Calculated properties

Sb_In^0 (4-fold site) in AgIn4SbSe8 [R3m, No. 160] (28-atom supercell) was studied in HSE06, where its density of states within about 0.4 eV of the Fermi level equals 0.015 states/eV per atom.

Within r2SCAN, In_Ge (site 3 of 3) in Sr2Pt3ZnGe4 [C222, No. 21] (1 of 12 replaced) is found to have a lattice constant a of 6.292 Å, a lattice constant b of 6.236 Å, a lattice constant c of 10.24 Å, a mean distance from the doped site to its 5 nearest neighbours of 2.802 Å and a change in volume per atom of 1.683 %.